Calculated properties

Crystal	Symmetry	System	Method	Remark	Result
chalcopyrite AGSe	-	native Ag interstitial, Δμ at the growth limit of lowest defect ΔH_f	r2SCAN+rVV10 with HSE06 band edges	-	defect formation enthalpy with the Fermi energy at midgap 1.08 eV
CaMg4Ag	Pmma	(001) surface, ending in Ca over 2 Mg	r²SCAN	-	isotropic part of the surface stress tensor (positive for tension) 0.3 N/m
PtGeF6	C2/m	-	HSE06	-	theoretical bandgap in the monolayer limit 3.77 eV
tetragonal AGGS (AgGaGeS4)	#82	Sb-on-Ge substitution	r2SCAN with HSE06 band edges	-	no. of unpaired electrons for defect charge +1 0.00; no. of unpaired electrons for defect charge 0 1; no. of unpaired electrons for defect charge -1 0.00
BaSn2O2(OH)2	P21/m	N on O's site, site 2e at 0.79 0.25 0.71, in equilibrium with the phases into which the crystal would decompose	r2SCAN+rVV10 with HSE06 band edges	further charges may be stable	defect formation enthalpy with the Fermi energy at midgap 1.44 eV
monoclinic Al2Cu2S3Se	#5	N-on-Se substitution	r2SCAN with HSE06 band edges	further charges may be stable	no-phonon line energy for electron trapping by the defect in charge state 0 2.17 eV; reorganization energy for electron capture by the q = 0 defect 0.17 eV; mean phonon energy ħω for electron capture at q = 0 54 meV; lower bound on the Huang–Rhys factor S for electron capture in charge state 0 3.2; classical electron capture barrier for charge state 0 5.79 eV; emission maximum assuming radiative electron capture by a center of charge 0 2.00 eV
orthorhombic tricopper silicide (Cu3Si)	#59	(001) surface, 2 Cu termination above Si	r²SCAN	-	vertical relaxation of surface copper (negative towards the centre of the slab) -0.20 Å
monoclinic BaF5Pd	#15	(10-2) surface, 2 F termination above BaPdF, from the bulk band edges	r²SCAN	-	valence band maximum below the vacuum level 6.2 eV